DFT results

Au4Te3Tl3 [P21/m] was studied in r2SCAN+rVV10, where its net magnetic moment μ equals 0.00 μB/atom.

Within DFT (r2SCAN), Be3GaTi2 [R-3m] is found to have a net magnetic moment μ of 0.00 μB/atom.